Al-site-doped AlP (F-43m) with 7.6×10²⁰ C atoms per cm³ (3.12% of that sublattice), periodic array of neutral dopants, at the undoped r2SCAN lattice, no spin-orbit coupling; r²SCAN (remark: not checked against measurements; one dopant per cell can't show mixed charge states); host-band free-carrier density normalised to the dopant density: 0.00
Si(100)-(2×1), with one H on each dimer atom, etch step (*Si)SiCl3 + Cl(g) → *Si• + SiCl4(g) (Cl• breaking the last Si-Si back bond; once the site has reacted with 2 HCl), 1.18 nm² cell; r²SCAN+rVV10 (remark: this method missed its lab check on barriers; a barrierless path may exist; semilocal DFT tends to lower or remove radicals' barriers; the path was followed in a higher electronic state); activation barrier relative to the adsorbed state: 0.27 eV; transition-state energy relative to the adsorbed products: 2.59 eV
amorphous indium-zinc oxide (2:1 In:Zn), O atom (neighbours Zn at 2.08 Å (which has 5 O), In at 2.15 Å (6 O), In at 2.20 Å (5 O), In at 2.40 Å (5 O), In at 2.42 Å (6 O)), defect-free, quenched sample 5, 1 eV broadening, energy scale calibrated to ZnO's measured peak; r²SCAN with half a core hole (remark: such values missed their lab check; a learned potential made the glass); O K-edge XANES onset energy at σ = 0.25 Mb: 531.39 eV; E_centroid (O K-edge XAS, 528–548 eV): 538.21 eV; E_peak (O K-edge XAS, peak 1 of 2): 534.8 eV; energy position of oxygen K-edge XANES peak 2 of 2: 538.6 eV
the reaction CoCp(CO)2* → Co(CO)2* + (Cp)* on Co/Si-terminated CoSi(100) precovered with 2.6 N(CH3)2 per nm², 1.56 nm² cell; r²SCAN+rVV10//rev-vdW-DF2 (remark: the same calculation in rev-vdW-DF2 missed its lab check on clean surfaces' barriers; no saddle, and the path may rise further; the slab's lower magnetic state isn't used); Ea,app along the proposed path (gas-phase reactant as reference): -1.95 eV
amorphous indium gallium zinc oxide with an atomic ratio of In:Ga:Zn = 3:1:1, O atom (of those within 4 Å) whose 1s level changes most at an O vacancy (charge +2); r²SCAN with a full core hole (remark: such values missed their lab check; a learned potential made the glass; some sites aren't minima in HSE06; some sites include a lasting rearrangement of the glass); shift in the O K-edge absorption threshold from that of the same atom with no defect, average of 34 sites: -0.10 eV; shift in the O K-edge onset energy relative to the same atom in the defect-free structure, lowest value among 34 sites: -1.27 eV; defect-induced shift of the O K-edge XAS onset for the same atom (highest of 34 sites): 0.69 eV; O K-edge NEXAFS onset shift scatter (1σ, N = 34 sites): 0.39 eV; mean change in the O K-edge absorption threshold of each atom on introducing the defect, over the 5 O atoms bonded to 2 In, 1 Ga and 1 Zn: -0.04 eV
4H-SiC, pair made of a silicon monovacancy and a vanadium substitutional on silicon, 4H polytype, charge -2, spin 1/2, on the hexagonal site of Si and the quasi-cubic site of Si, about C1 symmetry, nucleus: Si with 4 C at 1.83 to 1.91 Å, 1.83 Å from the atom with the most spin, the higher in isotropic coupling's size of 2 such; PBEsol on HSE06 geometries (remark: the ground state is unsure; the isotropic part lacks core polarization); ²⁹Si a_iso: 19.6 MHz; b(²⁹Si) (A∥ = a + 2b): 0.57 MHz
baddeleyite (ZrO2), Mg_Zr-F_O pair, charge 0, spin 1/2, on the O site with 3 Zr at a mean 2.09 Å, about C1 symmetry, nucleus: O with 1 Mg at 2.18 Å and 2 Zr at 2.20 to 2.25 Å, with the most spin; HSE (remark: this charge is never the stable one); a_iso(¹⁷O): -43.4 MHz; axial component of the ¹⁷O hyperfine tensor, (A∥ − A_iso)/2: -128 MHz; ¹⁷O quadrupole coupling constant: -15.2 MHz; asymmetry of the EFG tensor: 0.08; spin-up minus spin-down electron count in the atom's Voronoi cell: 0.878 electrons; s-orbital spin population in the atom's PAW sphere: 0.012 electrons
the reaction SiH2Br2* → SiH2Br* + Br* on Si-terminated ZrSi2(021) (axes c < a < b); RPBE//rev-vdW-DF2 (remark: the saddle is mainly another motion than the bond's breaking); saddle-point energy with respect to the gaseous reactant: 0.55 eV
amorphous In-Ga-Zn oxide (In:Ga:Zn = 2:3:1), O atom (bonded to 2 Ga and 1 Zn; 3.08 Å from the defect) at interstitial H (charge -1; as H on metal; nearest metals In at 1.7 Å, Zn at 2.7 Å, Zn at 2.9 Å, Ga at 3.3 Å and Ga at 3.8 Å); r²SCAN (remark: such values missed their lab check; a learned potential made the glass; usually not the lowest form at this charge; includes a lasting rearrangement of the glass); oxygen-17 quadrupolar coupling C_Q: 5.44 MHz; asymmetry ηQ of the quadrupole coupling tensor: 0.16
Co (Fm-3m), crystal surface cut parallel to the (3 -1 1) plane, unreconstructed, vicinal to (100); LDA on rescaled PBEsol geometries (remark: not checked against measurements); workfunction: 4.87 eV
MgO (Fm-3m), Hf on Mg's site, net spin 0 μB at charge +2 and 1 μB at charge +1; r²SCAN + one-dimensional multiphonon theory with HSE06 coupling (remark: from an extrapolated curve; other routes probably dominate; such values missed their lab check badly, and real capture can be far faster); electron capture cross-section σn at 300 K via direct multiphonon emission, defect charge q = +2 before capture: 5.2e-17 cm²
an O vacancy with added S near the interface of amorphous SiO2 on amorphous InGaZnO4, 0.3 Å into the amorphous SiO2 from interface 1; TASK (remark: one site in one model; one charge is only metastable; the passivant doesn't stay bonded at the defect; includes a wider rearrangement of the stack; an unsure charge correction; its depth differs with its charge; the same calculation in HSE06 missed its lab check); Fermi level above the amorphous InGaZnO4 VBM at which charge states +6 and +5 have equal formation energy: -1.42 eV; Fermi level above the amorphous InGaZnO4 VBM at which charge states +5 and +4 have equal formation energy: -0.42 eV